single Co adatom at a densely packed step edge of Ta(110) by PBEsol (remark: functionals disagree on its spin) -> distance to the nearest Ta atom at the step's foot 2.31 Å, Bader charge at the step's foot -0.73 e, Hirshfeld spin moment, absolute value, at the step's foot 0.00 μB